Q: What does r²SCAN give for HfCo2Al (space group I4/mmm)?
A: The average DOS within approximately ±0.4 eV of the Fermi level is 0.354 states/eV per atom, the spin polarization near the Fermi level is 74.80 % and the largest on-site spin moment is 0.767 μ_B.

Task: estimate the r²SCAN result for Sn6STe5 (space group P-3m1).
Answer: volume 30.9 Å³/atom

Q: What does HSEsol give for CaPtSe6 (space group P-1) (at the lattice parameters of BaPtSe6)?
A: The computed minimum direct energy gap is 1.509 eV.

Q: What does r²SCAN give for ordered Ge0.4Sn0.6 (space group R3m)?
A: The lattice parameter a is 4.404 Å, the cell length c is 53.84 Å, the ρ_calc is 5.525 g/cm³, the average distance from each atom to its closest neighbor is 2.658 Å, the minimum first-shell distance around Sn is 2.645 Å and the first-shell Sn bond distance (max.) is 2.853 Å.

Task: estimate the GGA-PBEsol result for Sc2AlF9 (space group P-3m1).
Answer: heat of formation -3.84 eV per atom

Q: What does SCAN give for InAl3NSb3 (space group R3m) (remark: doubtful: it includes the strain energy of another functional's geometry)?
A: The heat of formation is -0.16 eV per atom.

Q: What does LDA give for Ti3Cu2 (space group I4/mmm)?
A: The volume is 13.8 Å³/atom.

Q: What does PET-OMAD-S (machine-learned potential) give for CuInGeTe3Se (space group P1)?
A: The bulk modulus is 33 GPa.

Q: What does mBEEF give for Y2CdCu3 (space group P4mm)?
A: The average DOS within approximately ±0.2 eV of the Fermi level is 0.277 states/eV per atom.

Task: estimate the r²SCAN result for Na2LiTlI4 (space group Cmmm) (-1% isotropic strain within the (010) plane).
Answer: lattice parameter a 9.249 Å, lattice parameter b 13.13 Å, cell length c 4.497 Å, ρ_calc 4.653 g/cm³, average distance from each atom to its closest neighbor 3.150 Å and minimum first-shell distance around Tl 3.432 Å

Task: estimate the r²SCAN result for Cu4Sn (space group I4/m) (+1.6% biaxial strain in the (001) plane).
Answer: relative change in the (001) interplanar spacing -2.581 %

Q: What does r²SCAN give for Mg2Zn3Se4Te (space group R3m) (under uniaxial strain of -2.4% in the [1-100] direction)?
A: The computed minimum direct energy gap is 0.979 eV.

Q: What does LDA give for GeSi3 (space group Cmcm)?
A: The computed minimum direct energy gap is 0.435 eV.

Task: estimate the GGA-PBEsol result for Rh2CuV (space group Fm-3m) (on the lattice of Rh2CuPb) (remark: without LO-TO splitting).
Answer: top zone-centre optical mode 157 1/cm

Task: estimate the vdW-DF2 result for CaRhCu4 (space group F-43m).
Answer: computed energy gap 0.00 eV

Q: What does GGA-PBEsol give for ZrW3Ge2 (space group I4mm)?
A: The bulk modulus is 155 GPa.

Q: What does LDA give for Pb4SnS5 (space group R-3m)?
A: The volume is 24.2 Å³/atom.

Task: estimate the LDA result for Ti4AgAl3 (space group I4/mmm).
Answer: volume 15.4 Å³/atom

Task: estimate the GGA-PBEsol result for SiCN2 (space group Pmn21).
Answer: heat of formation -0.11 eV per atom

Task: estimate the rVV10 result for Ti2SnS5Te (space group P1).
Answer: heat of formation -0.96 eV per atom

Task: estimate the TM result for rock-salt ZrN (space group Fm-3m).
Answer: average DOS within approximately ±0.4 eV of the Fermi level 0.332 states/eV per atom

Task: estimate the r2SCAN+SOC result for Ca2PdZn2 (space group Immm).
Answer: volume 21.8 Å³/atom

Task: estimate the GGA-PBEsol result for Mg2Cd3SeTe4 (space group R3m).
Answer: elastic Debye temperature θ_D 170.9 K

Q: What does GGA-PBEsol give for Ag2GeTe2S (space group Cmc21)?
A: The volume is 27.0 Å³/atom.